HSE06 predicts that CaMg$_{3}$Si$_{2}$ in Pn$\bar{3}$m, cubic has an energy of mixing from Mg2Si and Ca2Si in the Fm-3m structure of 72.80 meV/atom.